{"compound": "isolated Be⁰–Mo⁰ atom pair", "system": "lowest electronic state found, head-on collision, by centre-of-mass energy", "method": "scalar-relativistic CCSD(T)", "remark": "not checked against measurements", "closest-approach distance at 1 eV [Å]": 1.834, "closest-approach distance at 3 eV [Å]": 1.604, "closest-approach distance at 10 eV [Å]": 1.282, "closest-approach distance at 30 eV [Å]": 1.016, "closest-approach distance at 100 eV [Å]": 0.764, "closest-approach distance at 300 eV [Å]": 0.544}
{"compound": "isolated Zr⁰–Tl⁰ atom pair", "system": "lowest electronic state found, head-on collision, by centre-of-mass energy", "method": "scalar-relativistic MP2", "remark": "not checked against measurements; lacks spin-orbit coupling, which matters here", "closest-approach distance at 10 eV [Å]": 1.836, "closest-approach distance at 30 eV [Å]": 1.558, "closest-approach distance at 100 eV [Å]": 1.245}
{"compound": "an isolated pair of neutral Xe and La atoms", "system": "lowest electronic state found, head-on collision, by centre-of-mass energy", "method": "scalar-relativistic ωB97M-V", "remark": "not checked against measurements", "closest-approach distance at 1 eV [Å]": 2.721, "closest-approach distance at 3 eV [Å]": 2.430, "closest-approach distance at 10 eV [Å]": 2.076, "closest-approach distance at 30 eV [Å]": 1.743, "closest-approach distance at 100 eV [Å]": 1.370, "closest-approach distance at 300 eV [Å]": 1.039}
{"compound": "isolated Nb⁰–Xe⁰ atom pair", "system": "lowest electronic state found, head-on collision, by centre-of-mass energy", "method": "scalar-relativistic LDA", "remark": "not checked against measurements", "closest-approach distance at 1000 eV [Å]": 0.709, "closest-approach distance at 3000 eV [Å]": 0.507}
{"compound": "isolated Fe⁰–Lu⁰ atom pair", "system": "lowest electronic state found, head-on collision, by centre-of-mass energy", "method": "scalar-relativistic PBE0", "remark": "not checked against measurements", "closest-approach distance at 1000 eV [Å]": 0.629, "closest-approach distance at 3000 eV [Å]": 0.4561}
{"compound": "an isolated pair of neutral Xe and Hf atoms", "system": "lowest electronic state found, head-on collision, by centre-of-mass energy", "method": "scalar-relativistic ωB97M-V", "remark": "not checked against measurements", "closest-approach distance at 300 eV [Å]": 1.007, "closest-approach distance at 1000 eV [Å]": 0.747, "closest-approach distance at 3000 eV [Å]": 0.551}
{"compound": "isolated Ba⁰–Hg⁰ atom pair", "system": "lowest electronic state found, head-on collision, by centre-of-mass energy", "method": "scalar-relativistic PBE0", "remark": "not checked against measurements", "closest-approach distance at 1000 eV [Å]": 0.785, "closest-approach distance at 3000 eV [Å]": 0.577}
{"compound": "isolated S⁰–Te⁰ atom pair", "system": "lowest electronic state found, head-on collision, by centre-of-mass energy", "method": "scalar-relativistic r2SCAN", "remark": "not checked against measurements", "closest-approach distance at 1 eV [Å]": 1.769, "closest-approach distance at 3 eV [Å]": 1.709, "closest-approach distance at 10 eV [Å]": 1.575, "closest-approach distance at 30 eV [Å]": 1.378, "closest-approach distance at 100 eV [Å]": 1.092, "closest-approach distance at 300 eV [Å]": 0.824}
{"compound": "isolated Co⁰–Mo⁰ atom pair", "system": "lowest electronic state found, head-on collision, by centre-of-mass energy", "method": "scalar-relativistic LDA", "remark": "not checked against measurements", "closest-approach distance at 1 eV [Å]": 1.519, "closest-approach distance at 3 eV [Å]": 1.468, "closest-approach distance at 10 eV [Å]": 1.357, "closest-approach distance at 30 eV [Å]": 1.203, "closest-approach distance at 100 eV [Å]": 0.994, "closest-approach distance at 300 eV [Å]": 0.795}
{"compound": "an isolated pair of neutral He and Rh atoms", "system": "lowest electronic state found, head-on collision, by centre-of-mass energy", "method": "scalar-relativistic ωB97M-V", "remark": "not checked against measurements", "closest-approach distance at 1 eV [Å]": 1.450, "closest-approach distance at 3 eV [Å]": 1.282, "closest-approach distance at 10 eV [Å]": 1.067, "closest-approach distance at 30 eV [Å]": 0.853, "closest-approach distance at 100 eV [Å]": 0.622, "closest-approach distance at 300 eV [Å]": 0.4404}
{"compound": "an isolated pair of neutral S and Hf atoms", "system": "lowest electronic state found, head-on collision, by centre-of-mass energy", "method": "scalar-relativistic CCSD(T)", "remark": "not checked against measurements; lacks spin-orbit coupling, which matters here; less sure, as one determinant describes the pair poorly", "closest-approach distance at 100 eV [Å]": 1.046}
{"compound": "an isolated pair of neutral Tc and Au atoms", "system": "lowest electronic state found, head-on collision, by centre-of-mass energy", "method": "scalar-relativistic Hartree-Fock", "remark": "not checked against measurements", "closest-approach distance at 1000 eV [Å]": 0.737, "closest-approach distance at 3000 eV [Å]": 0.539}